Computed values

| compound | space group | case | method | remark | result |
|---|---|---|---|---|---|
| SrAu2Zn2 | I4/mmm | - | BEEF-vdW | - | DOS near EF (about ±0.4 eV) 0.416 states/eV per atom |
| Na₃B₂₀ | P2/m | C(B) defect (site 2 of 6), 1 out of 40 | HISS | - | DOS near EF (about ±0.4 eV) 0.030 states/eV per atom |
| Ti6CSb | R-3 | Bi substituting for Sb, 1 in 4 | r²SCAN+SOC | - | DOS near EF (about ±0.4 eV) 0.723 states/eV per atom |
| Zr₂TaWC₄ | P2/m | Nb(Ta) defect, 1 out of 4 | r2SCAN | - | DOS near EF (about ±0.4 eV) 0.292 states/eV per atom |
| Ca₂PtPd₃Al₄ | P-4m2 | V(Pt)⁰ defect, 40 atoms/cell | r2SCAN | - | DOS near EF (about ±0.4 eV) 0.425 states/eV per atom |
| Hf₃NbS₈ | P-3m1 | P(S) defect (site 3 of 4), 1 out of 24 | HSE06+D3(BJ) | - | DOS near EF (about ±0.4 eV) 0.260 states/eV per atom |
| La₃CuAl₃Si₂ | P31m | - | HSE06 | - | DOS near EF (about ±0.4 eV) 0.365 states/eV per atom |
| BeNi₂Si | P4/mmm | V(Si)⁰ defect, 32 atoms/cell | PBEsol | - | DOS near EF (about ±0.4 eV) 0.496 states/eV per atom |
| TiPo | P6₃/mmc | - | LDA | - | DOS near EF (about ±0.4 eV) 0.880 states/eV per atom |
| FeAl2 | P4/mmm | Cu substituting for Fe, 1 in 8 | r2SCAN | - | DOS near EF (about ±0.4 eV) 0.347 states/eV per atom; spin polarisation of the electronic states near the Fermi level -1.89 %; total magnetic moment per cell 8.615 Bohr magnetons; maximum spin magnetic moment on a single atom 1.858 Bohr magnetons |
| Sc4RhPdGa2 | R-3m | neutral Ga-on-Sc antisite (next to 4 Ga, 1 Pd and 3 Rh), 32-atom cell | r2SCAN | - | DOS near EF (about ±0.4 eV) 0.567 states/eV per atom |
| Sc₅Ti₃N₈ | R-3m | Ta(Sc) defect (site 3 of 3), 1 out of 10 | r²SCAN+SOC | - | DOS near EF (about ±0.4 eV) 0.286 states/eV per atom |
| Pt₂Al₃ | P-3m1 | Zn(Pt) defect, 1 out of 18 | r²SCAN+SOC | - | DOS near EF (about ±0.4 eV) 0.160 states/eV per atom |
| BaAg₃Te₃ | R-3 | - | r2SCAN | - | DOS near EF (about ±0.4 eV) 0.595 states/eV per atom |
| Sc4AlInSe2 | P2/m | - | LDA | - | DOS near EF (about ±0.4 eV) 0.483 states/eV per atom |
| Sr₂MnPt₃Si₄ | C222 | - | vdW-DF2 | - | DOS near EF (about ±0.4 eV) 0.567 states/eV per atom; spin polarisation of the electronic states near the Fermi level -7.88 %; maximum spin magnetic moment on a single atom 2.698 Bohr magnetons |
| Ba2PdSn3 | Fmmm | neutral Pd vacancy, 24-atom cell | PBEsol | - | DOS near EF (about ±0.4 eV) 0.585 states/eV per atom |
| Ti13Mo13Si2C24 | R3 | close pair | HISS | doubtful: the cells may differ in a second way, such as a distortion that only some of them made, so their differences needn't come from the stated change | DOS near EF (about ±0.4 eV) 0.062 states/eV per atom |
| Sc₄Sb₂PS | P2/m | V(Sb)⁰ defect (site 1 of 2), 32 atoms/cell | PBEsol | - | DOS near EF (about ±0.4 eV) 0.456 states/eV per atom |
| CaPtGe | P31m | neutral Pt interstitial, 27-atom cell | PBEsol | - | DOS near EF (about ±0.4 eV) 0.368 states/eV per atom |
| Au₅Ag | P4/mmm | Pt(Ag) defect, 1 out of 4 | HISS | - | DOS near EF (about ±0.4 eV) 0.220 states/eV per atom |
| Pt2Cu5Zn | Pbam | - | HSE06 | - | DOS near EF (about ±0.4 eV) 0.164 states/eV per atom |
| Ca2Pt3PdSi4 | C222 | - | r²SCAN+SOC | - | DOS near EF (about ±0.4 eV) 0.398 states/eV per atom |
| L12 TiAl₃ | Pm-3m | In(Ti) defect, 1 out of 8 | r2SCAN | - | DOS near EF (about ±0.4 eV) 0.506 states/eV per atom |
| TiPt₂Ga | Pmmn | Al(Ga) defect, 1 out of 8 | PBEsol | - | DOS near EF (about ±0.4 eV) 0.572 states/eV per atom |
| 1T-TiSe₂ | - | - | r²SCAN+rVV10 | - | DOS near EF (about ±0.4 eV) 0.285 states/eV per atom |
| Nb₄NiPt | P4mm | - | LDA | - | DOS near EF (about ±0.4 eV) 0.889 states/eV per atom |
| ZrTaAlC | P6₃mc | - | PBEsol | - | DOS near EF (about ±0.4 eV) 0.325 states/eV per atom; G_VRH 116.5 GPa; VRH-averaged elastic modulus E 284.0 GPa; C11 324.5 GPa; C12 86.31 GPa; C13 104.0 GPa |
| Nb₅Te₄ | I4/m | As(Nb) defect (7-fold site), 1 out of 15 | HISS | doubtful: the cells may differ in a second way, such as a distortion that only some of them made, so their differences needn't come from the stated change | DOS near EF (about ±0.4 eV) 0.324 states/eV per atom |
| TiSnPt₂Se₈ | C2/m | V(Se)⁰ defect (site 4 of 4), 24 atoms/cell | LDA | - | DOS near EF (about ±0.4 eV) 0.258 states/eV per atom |
| Nb₄Mo₅ | I4/mmm | - | HSE06 | - | DOS near EF (about ±0.4 eV) 0.484 states/eV per atom |
| Sc4PAsSb2 | P2/m | Se substituting for As, 1 in 4 | r²SCAN+SOC | - | DOS near EF (about ±0.4 eV) 0.212 states/eV per atom |